Relaxed structures from a DFT study of the In vacancy at the In core of the Lomer edge dislocation in InP (F-43m)

They can include metastable forms and reference structures, such as a clean host or a free molecule. Learned potentials proposed many of the starting structures, and made any amorphous part.

The defect in the dipole's cell (In279P280, charge +2, net moment 1 μB), relaxed in r2SCAN:
559
Lattice="20.6708 -20.9767 -2.0937 20.6722 20.9767 2.0832 0 0 16.707" pbc="T T T"
In 9.679 -1.128 -0.11
In 20.698 -18.759 -0.005
P 22.859 -17.26 -0.01
P 18.726 -17.206 -0.005
In 21.264 -12.778 -0.006
In 25.411 -12.831 -0.012
In 17.205 -12.643 0
In 13.133 -12.452 0.001
P 27.556 -11.358 -0.008
P 23.36 -11.284 -0.009
P 19.283 -11.204 -0.003
P 11.022 -11.1 0.008
P 15.226 -11.091 0.005
In 8.936 -6.936 0.003
In 13.081 -6.896 -0.007
In 17.181 -6.824 -0.006
In 21.199 -6.744 -0.004
In 25.354 -6.739 -0.006
In 29.577 -6.653 -0.006
In 33.797 -6.653 -0.006
P 10.986 -5.521 0.008
P 6.976 -5.374 -0.034
P 15.098 -5.416 -0.01
P 19.119 -5.226 -0.006
P 23.232 -5.227 -0.006
P 27.41 -5.177 -0.007
P 35.966 -5.178 -0.006
P 31.688 -5.062 -0.007
In 12.414 -1.2 0.005
In 1.559 -0.77 0.003
In 5.765 -0.779 0.003
In 16.334 -0.838 -0.002
In 20.483 -0.766 -0.004
In 24.688 -0.736 -0.005
In 38.693 -0.735 -0.009
In 28.967 -0.648 -0.007
In 34.414 -0.648 -0.008
P 9.069 -2.495 2.003
In 8.524 1.996 2.008
P 20.227 -20.205 2.083
In 23.125 -15.788 2.083
In 19 -15.74 2.085
P 21.113 -14.253 2.084
P 25.298 -14.342 2.082
P 17.115 -14.076 2.088
In 19.292 -9.752 2.083
In 23.37 -9.777 2.082
In 27.547 -9.805 2.081
In 11.022 -9.686 2.087
In 15.204 -9.675 2.086
P 8.918 -8.318 2.097
P 13.105 -8.292 2.088
P 25.45 -8.263 2.081
P 17.264 -8.244 2.083
P 21.318 -8.229 2.082
P 29.618 -8.211 2.081
In 10.996 -4.081 2.079
In 7.085 -3.975 2.079
In 14.984 -4 2.081
In 18.903 -3.764 2.084
In 23.018 -3.741 2.083
In 27.261 -3.664 2.081
In 36.12 -3.663 2.08
In 31.689 -3.511 2.081
P 12.966 -2.562 2.082
P 16.793 -2.271 2.084
P 5.271 -2.247 2.072
P 20.883 -2.221 2.083
P 25.047 -2.208 2.082
P 38.34 -2.207 2.079
P 29.363 -2.117 2.081
P 34.021 -2.116 2.08
In 13.55 2.016 2.082
In 4.208 2.185 2.091
In 17.843 2.187 2.084
In 22.017 2.213 2.083
In 26.106 2.249 2.083
In 37.281 2.252 2.08
In 29.918 2.758 2.081
In 33.469 2.759 2.081
P 11.031 3.204 2.072
P 6.472 3.584 2.067
P 15.591 3.613 2.083
P 19.863 3.722 2.084
P 23.99 3.766 2.083
P 27.811 4.071 2.082
P 35.576 4.073 2.081
P 31.694 4.472 2.081
In 8.945 8.005 2.086
In 13.105 8.016 2.092
In 17.319 8.169 2.085
In 21.458 8.203 2.087
In 25.508 8.323 2.085
In 29.585 8.522 2.085
P 11.022 9.602 2.087
P 15.165 9.631 2.088
P 19.369 9.709 2.088
P 23.439 9.778 2.091
P 27.484 9.873 2.09
In 17.35 14.238 2.088
In 21.49 14.205 2.1
In 25.564 14.174 2.068
P 19.475 15.746 2.09
P 23.574 15.708 2.133
In 20.699 -18.761 4.172
P 22.86 -17.261 4.176
P 18.727 -17.208 4.173
In 21.261 -12.774 4.173
In 25.41 -12.83 4.176
In 17.199 -12.635 4.173
In 13.13 -12.446 4.174
P 27.555 -11.358 4.171
P 23.358 -11.282 4.173
P 19.28 -11.199 4.173
P 11.022 -11.089 4.174
P 15.221 -11.081 4.173
In 8.949 -6.899 4.175
In 13.073 -6.878 4.173
In 17.182 -6.822 4.171
In 21.203 -6.746 4.168
In 25.357 -6.74 4.169
In 29.58 -6.653 4.168
In 33.802 -6.651 4.167
P 10.998 -5.483 4.174
P 6.951 -5.387 4.175
P 15.103 -5.414 4.173
P 19.126 -5.228 4.17
P 23.237 -5.229 4.17
P 27.414 -5.178 4.169
P 35.972 -5.176 4.167
P 31.692 -5.062 4.168
In 9.654 -1.198 4.174
In 12.395 -1.208 4.174
In 1.564 -0.757 4.177
In 5.741 -0.827 4.176
In 16.329 -0.837 4.172
In 20.483 -0.767 4.171
In 24.689 -0.737 4.17
In 38.696 -0.735 4.167
In 28.968 -0.649 4.169
In 34.416 -0.648 4.168
P 7.945 0.647 4.175
P 14.112 0.625 4.173
P 3.757 0.737 4.177
P 18.298 0.741 4.172
P 22.488 0.768 4.171
P 26.702 0.826 4.17
P 36.686 0.829 4.167
P 30.577 1.375 4.169
P 32.81 1.376 4.168
In 11.022 4.795 4.175
In 6.676 5.074 4.176
In 15.392 5.105 4.173
In 19.598 5.196 4.174
In 23.715 5.229 4.172
In 27.698 5.502 4.171
In 35.691 5.506 4.17
In 31.695 5.823 4.17
P 8.925 6.431 4.175
P 13.123 6.437 4.174
P 17.436 6.661 4.173
P 21.612 6.731 4.176
P 25.6 6.892 4.173
P 29.59 7.133 4.173
P 33.799 7.135 4.172
In 11.019 11.167 4.175
In 15.168 11.182 4.175
In 19.349 11.207 4.179
In 23.442 11.24 4.169
In 27.497 11.279 4.175
P 17.268 12.72 4.175
P 21.402 12.746 4.189
P 13.092 12.768 4.175
P 25.47 12.755 4.164
In 19.696 17.238 4.173
In 23.826 17.235 4.175
P 21.835 18.76 4.174
P 20.231 -20.209 6.262
In 23.13 -15.786 6.265
In 19.001 -15.738 6.259
P 21.116 -14.254 6.262
P 25.307 -14.345 6.275
P 17.115 -14.075 6.258
In 23.363 -9.763 6.254
In 27.549 -9.798 6.256
In 11.022 -9.686 6.261
In 15.203 -9.674 6.26
In 19.289 -9.749 6.26
P 8.918 -8.318 6.253
P 13.104 -8.291 6.259
P 25.45 -8.259 6.258
P 17.261 -8.242 6.261
P 21.311 -8.221 6.258
P 29.62 -8.207 6.256
In 10.997 -4.081 6.269
In 7.085 -3.975 6.271
In 14.984 -4 6.264
In 18.903 -3.765 6.258
In 23.018 -3.742 6.258
In 27.261 -3.665 6.257
In 36.12 -3.664 6.255
In 31.689 -3.512 6.256
P 12.966 -2.562 6.266
P 9.069 -2.495 6.345
P 16.794 -2.272 6.26
P 5.271 -2.248 6.28
P 20.883 -2.221 6.259
P 25.047 -2.209 6.258
P 38.339 -2.207 6.255
P 29.363 -2.118 6.258
P 34.021 -2.117 6.256
In 8.524 1.995 6.343
In 13.55 2.016 6.265
In 4.208 2.184 6.263
In 17.841 2.185 6.26
In 22.017 2.211 6.259
In 26.105 2.246 6.259
In 37.282 2.25 6.255
In 29.918 2.755 6.258
In 33.47 2.757 6.257
P 11.031 3.204 6.277
P 6.472 3.584 6.284
P 15.591 3.612 6.263
P 19.862 3.719 6.261
P 23.99 3.764 6.26
P 27.811 4.068 6.258
P 35.577 4.07 6.257
P 31.694 4.47 6.257
In 8.945 8.005 6.265
In 13.106 8.016 6.256
In 17.318 8.166 6.262
In 21.468 8.213 6.26
In 25.509 8.325 6.259
In 29.588 8.527 6.258
P 11.022 9.602 6.263
P 15.166 9.63 6.26
P 19.369 9.704 6.261
P 23.451 9.793 6.259
P 27.486 9.875 6.258
In 17.359 14.242 6.26
In 21.522 14.247 6.259
In 25.548 14.172 6.258
P 19.483 15.754 6.26
P 23.605 15.767 6.259
In 20.703 -18.756 8.342
P 18.729 -17.205 8.348
In 21.26 -12.771 8.346
In 25.399 -12.796 8.339
In 17.203 -12.641 8.346
In 13.132 -12.452 8.346
P 23.346 -11.263 8.344
P 27.558 -11.348 8.346
P 19.279 -11.199 8.347
P 11.022 -11.099 8.341
P 15.224 -11.09 8.341
In 8.936 -6.936 8.347
In 21.198 -6.742 8.348
In 25.354 -6.737 8.346
In 29.578 -6.652 8.345
In 33.798 -6.652 8.343
P 10.986 -5.521 8.34
P 23.232 -5.226 8.348
P 27.411 -5.177 8.346
P 35.967 -5.177 8.343
P 31.689 -5.062 8.345
In 12.413 -1.201 8.343
In 5.765 -0.779 8.349
In 16.333 -0.839 8.347
In 20.482 -0.768 8.347
In 24.688 -0.738 8.347
In 38.694 -0.736 8.343
In 28.967 -0.65 8.346
In 34.414 -0.65 8.345
P 18.299 0.741 8.35
P 22.488 0.767 8.348
P 26.701 0.826 8.348
P 36.686 0.829 8.344
P 30.577 1.374 8.346
P 32.81 1.376 8.346
In 11.046 4.83 8.341
In 19.6 5.195 8.348
In 23.716 5.228 8.348
In 27.698 5.502 8.345
In 35.691 5.506 8.343
In 31.695 5.823 8.345
P 21.613 6.73 8.345
P 25.6 6.892 8.345
P 29.59 7.133 8.343
P 33.799 7.135 8.341
In 11.021 11.172 8.347
In 15.17 11.186 8.344
In 19.351 11.21 8.341
In 23.443 11.241 8.349
In 27.497 11.279 8.341
P 17.269 12.722 8.346
P 21.404 12.748 8.331
P 13.094 12.771 8.348
In 19.696 17.237 8.348
In 23.826 17.235 8.344
P 21.834 18.76 8.346
P 22.874 -17.267 8.357
In 13.082 -6.896 8.354
In 17.181 -6.824 8.351
P 6.977 -5.373 8.384
P 15.098 -5.416 8.356
P 19.118 -5.225 8.35
In 1.559 -0.771 8.351
P 14.123 0.631 8.361
P 3.754 0.736 8.357
In 6.69 5.064 8.381
In 15.396 5.102 8.354
P 8.931 6.438 8.36
P 13.142 6.458 8.35
P 17.438 6.66 8.353
P 25.471 12.757 8.353
In 9.679 -1.128 8.459
P 7.959 0.697 8.586
P 5.197 -2.393 10.322
P 20.194 -20.191 10.437
In 23.124 -15.774 10.436
In 18.997 -15.737 10.436
P 25.268 -14.291 10.435
P 21.107 -14.248 10.436
P 17.112 -14.074 10.436
In 19.295 -9.754 10.436
In 23.364 -9.762 10.436
In 27.547 -9.796 10.435
In 11.025 -9.711 10.433
In 15.218 -9.695 10.433
P 8.919 -8.348 10.426
P 13.113 -8.324 10.426
P 17.267 -8.251 10.435
P 25.449 -8.257 10.435
P 21.312 -8.221 10.436
P 29.619 -8.206 10.435
In 18.889 -3.762 10.439
In 23.009 -3.74 10.437
In 27.256 -3.664 10.435
In 36.11 -3.668 10.432
In 31.684 -3.513 10.434
P 12.934 -2.598 10.42
P 16.77 -2.266 10.446
P 20.869 -2.219 10.439
P 25.038 -2.208 10.437
P 38.328 -2.21 10.43
P 29.358 -2.117 10.436
P 34.015 -2.117 10.433
In 13.548 2.032 10.445
In 4.236 2.19 10.422
In 17.844 2.187 10.437
In 22.016 2.212 10.436
In 26.105 2.248 10.435
In 37.282 2.252 10.431
In 29.918 2.758 10.433
In 33.469 2.757 10.434
P 15.598 3.609 10.45
P 19.864 3.72 10.438
P 23.989 3.764 10.437
P 27.811 4.07 10.434
P 35.576 4.073 10.433
P 31.694 4.472 10.434
In 8.951 8.016 10.444
In 13.115 8.038 10.429
In 17.325 8.176 10.434
In 21.46 8.205 10.432
In 25.509 8.323 10.432
In 29.585 8.522 10.43
P 11.025 9.613 10.438
P 15.175 9.643 10.434
P 19.374 9.714 10.433
P 23.442 9.779 10.427
P 27.485 9.874 10.426
In 17.35 14.238 10.435
In 21.49 14.206 10.42
In 25.565 14.174 10.449
P 19.475 15.745 10.432
P 23.574 15.708 10.387
In 11.028 -4.185 10.453
In 7.098 -4.013 10.519
In 14.988 -4.017 10.455
P 11.115 3.273 10.456
P 6.5 3.564 10.503
P 9.13 -2.496 10.693
In 8.659 2.061 10.813
In 20.703 -18.756 12.531
P 22.874 -17.267 12.515
P 18.728 -17.205 12.525
In 21.26 -12.772 12.526
In 25.399 -12.796 12.532
In 17.203 -12.642 12.527
In 13.133 -12.453 12.527
P 23.346 -11.264 12.527
P 27.557 -11.348 12.524
P 19.279 -11.2 12.526
P 11.022 -11.099 12.528
P 15.225 -11.09 12.527
In 8.95 -6.983 12.528
In 13.109 -6.952 12.528
In 17.197 -6.838 12.527
In 21.201 -6.744 12.526
In 25.354 -6.738 12.525
In 29.577 -6.652 12.524
In 33.795 -6.653 12.524
P 11.011 -5.584 12.528
P 6.93 -5.495 12.529
P 15.105 -5.444 12.527
P 19.122 -5.226 12.526
P 23.232 -5.226 12.525
P 27.41 -5.177 12.524
P 35.963 -5.178 12.522
P 31.687 -5.062 12.523
In 12.3 -1.375 12.527
In 5.09 -1.28 12.53
P 9.569 -1.345 12.527
In 1.473 -0.789 12.53
In 16.247 -0.832 12.526
In 20.449 -0.766 12.525
In 24.674 -0.737 12.524
In 38.67 -0.743 12.521
In 28.962 -0.648 12.524
In 34.407 -0.649 12.522
P 13.937 0.565 12.527
P 18.239 0.73 12.525
P 3.712 0.761 12.53
P 22.464 0.763 12.525
P 26.691 0.825 12.524
P 36.675 0.834 12.521
P 30.573 1.377 12.523
P 32.806 1.377 12.523
In 11.095 4.877 12.528
In 6.634 5.141 12.529
In 15.411 5.119 12.526
In 19.604 5.198 12.525
In 23.717 5.231 12.524
In 27.699 5.504 12.522
In 35.689 5.507 12.521
In 31.694 5.824 12.521
P 8.93 6.444 12.528
P 13.168 6.494 12.527
P 17.451 6.673 12.525
P 21.616 6.734 12.523
P 25.601 6.895 12.522
P 29.59 7.136 12.521
P 33.798 7.138 12.52
In 11.021 11.175 12.528
In 15.167 11.186 12.526
In 19.344 11.208 12.524
In 23.418 11.217 12.516
In 27.491 11.261 12.52
P 17.265 12.722 12.525
P 21.396 12.746 12.518
P 25.449 12.72 12.511
P 13.092 12.773 12.527
In 23.73 17.111 12.482
In 19.672 17.223 12.523
P 21.821 18.739 12.517
In 8.659 2.063 14.247
P 9.128 -2.494 14.363
In 7.098 -4.013 14.538
P 20.231 -20.207 14.612
In 23.131 -15.787 14.608
In 19.001 -15.738 14.615
P 21.116 -14.254 14.61
P 25.307 -14.346 14.596
P 17.115 -14.075 14.616
In 19.295 -9.756 14.616
In 23.364 -9.764 14.618
In 27.548 -9.799 14.614
In 11.025 -9.711 14.623
In 15.218 -9.696 14.621
P 8.919 -8.348 14.63
P 13.114 -8.325 14.629
P 17.267 -8.252 14.618
P 25.45 -8.26 14.614
P 21.313 -8.223 14.616
P 29.618 -8.207 14.613
In 11.026 -4.184 14.602
In 14.988 -4.016 14.599
In 18.889 -3.762 14.613
In 23.009 -3.74 14.613
In 27.256 -3.664 14.612
In 36.109 -3.668 14.612
In 31.684 -3.512 14.612
P 12.933 -2.598 14.635
P 16.77 -2.266 14.607
P 20.869 -2.219 14.612
P 25.038 -2.208 14.612
P 38.328 -2.209 14.612
P 29.358 -2.117 14.612
P 34.015 -2.116 14.611
In 13.549 2.033 14.608
In 4.236 2.19 14.638
In 17.843 2.188 14.614
In 22.017 2.213 14.613
In 26.105 2.249 14.613
In 37.282 2.253 14.61
In 29.918 2.759 14.612
In 33.469 2.759 14.611
P 11.115 3.274 14.601
P 6.499 3.565 14.555
P 15.598 3.61 14.604
P 19.863 3.721 14.611
P 23.989 3.767 14.612
P 27.81 4.072 14.611
P 35.576 4.074 14.61
P 31.694 4.474 14.611
In 8.95 8.016 14.612
In 13.114 8.038 14.625
In 17.323 8.175 14.617
In 21.46 8.205 14.614
In 25.505 8.322 14.612
In 29.585 8.521 14.611
P 11.024 9.613 14.618
P 15.174 9.643 14.619
P 19.373 9.713 14.615
P 23.44 9.782 14.613
P 27.483 9.87 14.612
In 25.496 14.106 14.612
In 17.344 14.234 14.616
In 21.482 14.206 14.614
P 19.467 15.744 14.615
P 23.566 15.715 14.614
P 5.197 -2.393 14.737
P 7.959 0.698 16.472
P 14.123 0.632 16.693
P 3.754 0.736 16.703
P 18.3 0.743 16.701
P 22.488 0.769 16.701
P 26.701 0.828 16.701
P 36.686 0.831 16.698
P 30.577 1.377 16.699
P 32.81 1.378 16.699
In 11.046 4.831 16.715
In 6.69 5.064 16.677
In 15.396 5.103 16.7
In 19.599 5.195 16.702
In 23.715 5.23 16.702
In 27.698 5.504 16.701
In 35.691 5.507 16.7
In 31.695 5.825 16.7
P 8.931 6.438 16.697
P 13.142 6.459 16.705
P 17.439 6.663 16.701
P 21.611 6.731 16.703
P 25.599 6.895 16.702
P 29.59 7.135 16.702
P 33.799 7.137 16.701
In 11.019 11.172 16.708
In 15.166 11.184 16.709
In 19.344 11.207 16.706
In 23.417 11.216 16.709
In 27.491 11.261 16.704
P 17.264 12.721 16.707
P 21.396 12.745 16.709
P 25.449 12.719 16.713
P 13.091 12.771 16.707
In 23.73 17.111 16.745
In 19.672 17.223 16.706
P 21.82 18.739 16.711
